Computed values

* tetragonal I4 Se1 Tl2 in #139: r2SCAN hole mass (harmonic mean over directions) 0.854 m_e
* monoclinic rubidium calcium zinc selenide Rb2CaZn2Se4 in #12: HSE06 (remark: doubtful) hole mass (harmonic mean over directions) 0.831 m_e
* WMo2Se3Te3 in Cm, sheet, 2 layers: MS0 hole mass (harmonic mean over directions) 0.561 m_e
* monoclinic Ga2 S4 Te1 in #12: LDA hole mass (harmonic mean over directions) 0.480 m_e